* wurtzite Al0.67Sc0.33N doped with 4.17% In on the cation sites, zero stress, single Al30Sc16In2N48 SQS, monodomain state: DFT (PBEsol) (remark: the same calculation in r2SCAN+rVV10 missed its lab check) piezoelectric constant d33 28.8 pm/V, piezoelectric constant d31 -10.4 pm/V, piezoelectric constant d15 -2.7 pm/V, piezoelectric constant d33,f of a clamped film (along c) 14.13 pm/V
* gas-phase dissociative ionization e⁻ + SiCl2(NMe2) → SiCl(NMe2) + Cl⁺ + 2 e⁻: B2GP-PLYP-D3(BJ)//ωB97X-D3(BJ) (remark: not checked against measurements) thermochemical threshold energy at 0 K 15.55 eV
* amorphous SiBCN with 8% H (modelled as Si28B24N54C8H10), one H2O molecule, at one cell's bottleneck, centred 1.7 Å from the nearest atom of the undisturbed glass, closest contact O to B 1.63 Å: r²SCAN+rVV10 (remark: not checked against measurements; the glass is a bond-switching model; for the intact gas, which may also react with the glass; the gas only turns or shifts at the saddle) barrier to permeation (highest point of the easiest path through the glass, relative to the free gas) 0.18 eV, barrier to diffusion (highest point of the easiest path through the glass, relative to the lowest site) 1.44 eV, zero-point correction to the barrier to permeation 0.13 eV
* In-Zn-O in the amorphous phase (In:Zn at. ratio 1:5), Zn atom (bonded to 4 O; 3.62 Å from the defect) at an O vacancy (charge 0; the missing O was bonded to 4 Zn; nearest metals Zn at 1.4 Å, Zn at 1.7 Å, Zn at 2.1 Å, Zn at 2.5 Å and Zn at 3.6 Å): r2SCAN meta-GGA (remark: such values missed their lab check; a learned potential made the glass) quadrupole coupling C_Q of ⁶⁷Zn 18.5 MHz, field-gradient asymmetry η 0.75
* a-Al2O3 surface terminated by OH (7.2 nm⁻²), with Ru(dmbd)(CO)2 chemisorbed through loss of CO from Ru(dmbd)(CO)3, reaction Ru(dmbd)(CO)2* + H2 → Ru(dmbd)(CO)2(H2) (which leaves the surface), 1.11 nm² surface unit cell, gas-phase pressure of 10 Pa: transition-state theory on HSE06-D3(BJ)//r²SCAN+rVV10 (remark: not checked against measurements; one patch of a glass that a learned potential made; the slab has a lower form) Arrhenius activation energy of the reaction from the adsorbed state (250 °C) 0.75 eV, log10 of the rate constant of the reaction from the adsorbed state in s⁻¹ (250 °C) 4.7, log10 of the reverse rate constant in s⁻¹ (250 °C) 8.0, Arrhenius activation energy of desorption of the gaseous product (250 °C) 0.71 eV, log10 of the rate constant of desorption of the gaseous product in s⁻¹ (250 °C) 11.2, log10 of the reaction probability per collision (250 °C) -7.5
* Ti5Si3 [P6_3/mcm], Vac_Ti migration, host-atom diffusion: RPBE on r²SCAN geometries (remark: not checked against measurements; activation energies built on it missed their lab check) migration barrier (along [001]) 2.70 eV, upper bound on the migration barrier (in all three dimensions) 2.85 eV
* non-crystalline In–Ga–Zn oxide with [In]:[Ga]:[Zn] = 1:1:2, Ga atom (bonded to 4 O; 3.10 Å from the defect) at an O vacancy holding one H (charge -1; as H on metal; the missing O was bonded to 1 In and 2 Zn; nearest metals Zn at 1.6 Å, Zn at 1.9 Å, In at 2.0 Å, Zn at 3.0 Å and Zn at 3.1 Å): r2SCAN meta-GGA (remark: not checked against measurements; a learned potential made the glass; it may ionize in a larger cell; metals trap two of the electrons, and in HSE06 such forms are almost never as stable as charge +1; without the cell's charged background, about 0.2 eV higher per unit of positive charge; with the core hole its sign may differ) initial-state Ga 1s binding-energy shift (relative to its element's mean in the defect-free film) -0.12 eV, initial-state Ga 1s binding-energy shift (relative to the same atom without the defect) 0.01 eV
* OH-terminated α-cristobalite SiO2(101), 4.9 single SiOH/nm², reaction O-HfCl3* + glycol → O-HfCl2(OCH2CH2OH)* + HCl (co-reactant's ligand exchange; following O-H* + HfCl4 → O-HfCl3* + HCl; the grafted Hf is bonded to one O and one OH of the surface), 1.63 nm² supercell: r²SCAN+rVV10 length of the new Hf-O bond in the product 1.96 Å